First-principles data

Within LAK on r2SCAN geometries, a Zn atom (bonded to 4 O; 3.85 Å from the defect) at an O vacancy (charge +2; the missing O was bonded to 1 In, 1 Ga and 2 Zn; nearest metals In at 2.2 Å, Ga at 2.4 Å, Zn at 2.4 Å, Zn at 2.5 Å and In at 3.6 Å) in InGaZnO4 quenched into the amorphous state at 270 K ps⁻¹ (remark: such values missed their lab check; a learned potential made the glass) is found to have a ⁶⁷Zn NQCC (C_Q) of 24.3 MHz.